[HISS] a Ga vacancy near the interface of pseudomorphic Al0.25Ga0.75N on GaN(0001), 4.2 Å into the Al0.25Ga0.75N from interface 1, the Ga face, (0001), of GaN against Al0.25Ga0.75N (remark: one site in one model; the same calculation in HSE06 missed its lab check): transition level above valence band of GaN (0/-1) = 1.69 eV, transition level above valence band of GaN (-1/-2) = 2.20 eV, transition level above valence band of GaN (-2/-3) = 2.67 eV
[RPBE on rescaled r²SCAN geometries] additional C atom in a-Ru72B28, mean over cells, without zero-point energy (remark: not checked against measurements; a site's energy may be too low, if the glass itself settled; a most stable site has a host atom moved to another place, and a lower one may have been missed; a learned potential made the glass): solution energy at the most stable site (per atom, from diamond) = 0.28 eV
[r²SCAN with a full core hole] amorphous indium gallium zinc oxide with an atomic ratio of In:Ga:Zn = 3:1:1, O atom (neighbours Ga at 1.88 Å (which has 5 O), Zn at 1.95 Å (4 O), In at 2.11 Å (6 O); 2.21 Å from the defect) at an O vacancy (charge +2; the missing O was bonded to 1 In and 2 Ga; nearest metals Ga at 2.1 Å, Ga at 2.2 Å, In at 2.8 Å, In at 3.4 Å and In at 3.5 Å) (remark: such values missed their lab check; a learned potential made the glass): shift of the onset of the O K-edge absorption (relative to the same atom without the defect) = 0.06 eV, shift of the centroid of the O K-edge absorption (relative to the same atom without the defect) = -0.28 eV
[harmonic transition-state theory on optB88-vdW//rev-vdW-DF2] reaction Ti(N(CH3)2)4* → Ti(CH3NCH2)(N(CH3)2)3* + H* on Si-terminated C54-TiSi2(111) precovered with 3.9 N(CH3)2 per nm², 1.82 nm² cell (remark: the same calculation in rev-vdW-DF2 missed its lab check on clean surfaces' barriers; the search may have missed a lower arrangement of the layer; may be too fast, as any rise to the separated fragments isn't counted): log10 of the forward rate constant in s⁻¹ (200 °C) = -3.2, log10 of the forward rate constant in s⁻¹ (300 °C) = -0.5, log10 of the forward rate constant in s⁻¹ (400 °C) = 1.4, log10 of the reaction probability per collision from the gas (300 °C, if the layer doesn't block it) = -11.9
[PW6B95-D3(BJ)//ωB97X-D3(BJ)] homogeneous gas-phase protolytic reaction between BCl3 and CH3SH producing BCl2SCH3 and HCl (remark: the same calculation in ωB97M-V missed its lab check on activation energies): activation enthalpy at 298 K (from separated reactants, singlet path) = 61.1 kJ/mol
[PBEsol] polar orthorhombic (Pca21) ZrO2 with Ca on 3.12% of the cation sites and W on 3.12% of the cation sites, stress-free, one quasi-random Zr30CaWO64 cell, uniform polarization reversal through the tetragonal structure (remark: the same calculation in r2SCAN+rVV10 missed its lab check; real films switch at far lower fields): intrinsic coercive field from the path's steepest slope (forward) = 8.5 MV/cm, intrinsic coercive field from the path's steepest slope (backward) = 8.6 MV/cm
[RPBE on r²SCAN geometries] monoclinic HfO2(-111), initially bare, with 3.1 HCl per nm² added, recoil ejection of HfCl from the surface, kick along the outward normal to the group HfCl as a whole, which has 5 Hf-O bonds to the surface and whose Hf lies 2.47 Å below the highest atom, 1.31 nm² cell at 0 K (remark: not checked against measurements): frozen-atom removal energy (to take neutral HfCl far away with every atom frozen) = 17.60 eV
[optB86b-vdW] PtSSe over PtS2 (Se, Pt and S planes from the bottom up) at the AbC AbC/AbC BcA midpoint stacking, sites lettered from the bottom, anions in capitals, strained to a common lattice (remark: not checked against measurements; sensitive to the choice of valence shells): energy relative to AbC AbC stacking = 38.72 meV per unit cell, interlayer spacing between the facing atomic planes = 3.066 Å
[r²SCAN+rVV10//rev-vdW-DF2] solid Cr(C9H12O3)(CO)3 (C9H12O3 has SMILES COc1cc(OC)cc(OC)c1), molecular crystal, space group R3c, 2 formula units per primitive cell (remark: the same calculation in rev-vdW-DF2 missed its lab check on differences between like compounds; melting and decomposition are ignored): log10 of the vapor pressure in Pa (25 °C) = -7.4, log10 of the vapor pressure in Pa (125 °C) = -1.3, log10 of the vapor pressure in Pa (175 °C) = 0.7, log10 of the vapor pressure in Pa (225 °C) = 2.3, sublimation temperature at a vapor pressure of 1 Torr = 493 K
[TASK] V_O near the a-HfO2/a-InGaZn4O7 interface, 0.6 Å into the amorphous InGaZn4O7 from interface 1 (remark: one site in one model; the glass itself may hold the carrier; the defect moves or rebonds away from this site; a lower state of another sort isn't counted; a lower structure may be missing; the same calculation in HSE06 missed its lab check): transition level above valence band of amorphous InGaZn4O7 (+2/0) = 2.10 eV
[RPBE//rev-vdW-DF2] the reaction Ir(hfac)(CO)2* → Ir(CO)2* + hfac* on Ir(111) precovered with 6.2 CH3 per nm², 1.61 nm² cell, hfac: hexafluoroacetylacetonate (remark: the barrier may be too high, as the path starts above the reactants' lowest state; the clean surface's value is doubtful): energy of the transition state less that on the clean surface, both relative to the gas = 3.55 eV
[PBE0-D3(BJ)//ωB97X-D3(BJ)] gas-phase ion-pair formation e⁻ + V(O)Et3 → VEt3⁺ (rearranged) + O⁻ + e⁻ (remark: not checked against measurements): thermochemical threshold energy at 0 K = 11.11 eV
[r2SCAN] amorphous Ga2O3, O atom (bonded to 3 Ga; 3.34 Å from the defect) at interstitial H (charge -1; as a hydroxyl; nearest metals Ga at 2.3 Å, Ga at 2.3 Å, Ga at 2.4 Å, Ga at 2.5 Å and Ga at 2.9 Å) (remark: not checked against measurements; a learned potential made the glass; metals trap two of the electrons; includes a lasting rearrangement of the glass; without the cell's charged background, about 0.2 eV higher per unit of positive charge; with the core hole its sign may differ): initial-state O 1s binding-energy shift (relative to its element's mean in the defect-free film) = 0.16 eV, initial-state O 1s binding-energy shift (relative to the same atom without the defect) = -0.13 eV
[r2SCAN] HfSiO4 in I41/amd, phosphorus-yttrium pair (PSi–YHf), charge 0, C2v symmetry, atom: the defect's P, with 4 O as neighbours: on-site force constant (stiffest axis, with all other atoms held) = 73.5 eV/Å², on-site force constant (middle axis, with all other atoms held) = 61.9 eV/Å², on-site force constant (softest axis, with all other atoms held) = 54.9 eV/Å²
[r2SCAN] amorphous indium gallium zinc oxide with an atomic ratio of In:Ga:Zn = 4:1:1, O atom (neighbours Ga at 1.93 Å (which has 4 O), In at 2.11 Å (5 O), In at 2.13 Å (5 O), In at 2.24 Å (6 O)), defect-free, quenched sample 5 (remark: not checked against measurements; a learned potential made the glass): initial-state O 1s binding-energy shift (relative to its element's mean in the defect-free film) = 0.86 eV
[rev-vdW-DF2] reaction (Cp)* → cyclo[CCHCHCHCH]* + H* on Al-terminated D023-ZrAl3(110) (remark: this method missed its lab check): activation barrier from the adsorbed reactant = 1.22 eV
[LAK ΔSCF on r²SCAN geometries] amorphous indium gallium zinc oxide with an atomic ratio of In:Ga:Zn = 1:1:4, Zn atom (neighbours O at 1.96, 2.04, 2.04 and 2.50 Å; H at 1.68 Å; nearest metal Zn at 2.94 Å; 1.68 Å from the defect) at an O vacancy holding two H (charge 0; as two H on metals; the missing O was bonded to 2 In and 2 Zn; nearest metals In at 2.0 Å, Zn at 2.1 Å, Zn at 2.2 Å, In at 2.9 Å and Ga at 3.1 Å) (remark: not checked against measurements; a learned potential made the glass): core-level Zn 2p binding-energy shift (relative to its element's mean in the defect-free film) = 0.34 eV
[rev-vdW-DF2] the reaction HI* → H* + I* on Co/Si-terminated CoSi(100) precovered with 6.0 I per nm², 1.17 nm² cell (remark: this method missed its lab check on clean surfaces' barriers): activation barrier from the adsorbed reactant = 0.63 eV, reverse activation barrier from the separately adsorbed products = 0.75 eV, energy of the transition state relative to the gas-phase reactant = 0.32 eV
[r2SCAN] O substituting for N at the Σ3 (111)[1-10] symmetric tilt grain boundary in rock-salt TiN, one solute atom per 0.70 nm² (remark: not checked against measurements; the fracture surfaces are metastable): Rice-Wang change in the work of separation per solute atom (negative if embrittling) (solute at its most stable site on either fracture surface) = -2.20 eV, change in the work of separation per area (solute at its most stable site on either fracture surface) = -0.50 J/m², free-surface segregation energy from a substitutional site in bulk TiN (negative if bound) (solute at its most stable site on either fracture surface) = -2.29 eV
[RPBE] isolated Ru adatom on two pseudomorphic Mo layers grown on Ru(0001) (remark: the same calculation in r2SCAN+rVV10 missed its lab check on metal adatoms; the adatom is partly embedded, or the surface buckles under it; the added element's arrangement is assumed): adsorption energy from the free atom (negative if bound) = -5.467 eV
[r²SCAN+rVV10//rev-vdW-DF2] reaction Ni(iPr-dad)2* → Ni(iPr-dad)* + iPr-dad* on Al/Ni-terminated NiAl(110) precovered with 21.9 Ni per nm², 1.64 nm² cell, iPr-dad: 1,4-diisopropyl-1,4-diazabutadiene (remark: the same calculation in rev-vdW-DF2 missed its lab check on clean surfaces' barriers; may include the slab's own magnetism; the barrier may be far too high, as the path may not begin at the reactant's lowest pose; the program warned about an electronic state; DFT didn't follow the whole path): activation barrier from the adsorbed reactant = 0.84 eV
[TASK on r²SCAN+rVV10 geometries] polar Pca2_1 Hf0.5Zr0.5O2(001) slab between the (110) faces of two tungsten electrodes shorted together, 8 cation planes thick, ordered alloy, bcc W strained to fit the film, abrupt single-domain model, polarization counted from cubic fluorite, with Nb in place of the metal of the electrode's first plane at its top interface (remark: not checked against measurements; such voltages were far off in lab checks, mostly with the wrong sign): built-in voltage (top electron barrier minus bottom, at zero displacement field) = -0.59 V
[ωB97X-D3(BJ)] gaseous AsH(OiPr)2, name: diisopropoxyarsine: As-H distance (center to ligand) = 1.532 Å, shortest As-O distance (center to ligand) = 1.773 Å, longest As-O distance (center to ligand) = 1.783 Å, smallest H-As-O angle = 91 degrees, largest H-As-O angle = 97 degrees, O-As-O angle = 102 degrees
[r²SCAN+rVV10] a free-standing (11-20) film of 8 cation layers cut from hexagonal (P-3m1) La2O3, indexed on a 3.9 × 3.9 × 6.1 Å cell, with 4 H2O taken up on each face per 41 Å² cell (remark: not checked against measurements; some molecules are loosely bound and turn easily; sensitive to the arrangement of H): mean bond length of OH bound to 3 cations (at the face with the lower vacuum level) = 2.50 Å, mean Bader charge of OH bound to 3 cations (at the face with the lower vacuum level) = -0.74 e, mean bond length of OH bound to 4 cations (at the face with the lower vacuum level) = 2.63 Å, mean Bader charge of OH bound to 4 cations (at the face with the lower vacuum level) = -0.78 e, mean Bader charge of H2O bound to no cations (at the face with the lower vacuum level) = -0.02 e, mean bond length of H2O bound to 1 cation (at the face with the lower vacuum level) = 2.54 Å